r2SCAN+rVV10 run on glassy Si44Te56 (remark: a learned potential made the glass; this method failed its lab check; its conductivities tend to be low) finished: κAF(100 K) = 0.112 W m-1 K-1, κAF(150 K) = 0.120 W m-1 K-1, κAF(200 K) = 0.124 W m-1 K-1, κAF(250 K) = 0.127 W m-1 K-1, κAF(400 K) = 0.130 W m-1 K-1, κAF(500 K) = 0.131 W m-1 K-1